Computed values

* β-Si3N4(0001) with 6.0 NH2 and 6.0 NH per nm², band of the Si-N stretch of NH2 bonded to Si (2 modes per cell) at the reacting site before the step N-H* + SiMe3Cl → N-SiMe3* + HCl, 1.5 nm² cell: PBEsol (remark: not checked against measurements) infrared intensity (per cell, field normal to the surface) 35 km/mol
* hydroxylated (101) face of α-cristobalite SiO2 with 4.9 OH nm⁻² present as single silanols, band of the O-H stretch of hydrogen-bonded OH bonded to Hf and Si (one mode per cell) at the reacting site before the step O-HfCl3* + H2O2 → O-HfCl2(OOH)* + HCl (earlier: HfCl4 binds at O-H and loses Cl as HCl), cell area 1.6 nm²: HSE06-D3(BJ) (remark: not checked against measurements) infrared intensity (per cell, field normal to the surface) 0.2 km/mol
* bare (0001)-oriented Ru, band of the twist of CH2 bonded to O and Ru (mixed with the rock of CH2 bonded to O and Ru; one mode per cell) at the reacting site after the step OMe* → H2C=O* + H* (earlier: OMe is adsorbed alone), cell area 1.0 nm²: PBEsol (remark: not checked against measurements; the product may have lower forms) infrared intensity (per cell, field normal to the surface) 0.0 km/mol
* bare (111)-oriented Ir, band of the rock of CH3 bonded to N (the 2nd highest in wavenumber of 3 such; one mode per cell) at the reacting site before the step NMe2* + H* → HNMe2 (earlier: HNMe2 dissociates at a bond to H), cell area 1.0 nm²: PBEsol (remark: not checked against measurements) infrared intensity (per cell, field normal to the surface) 0.0 km/mol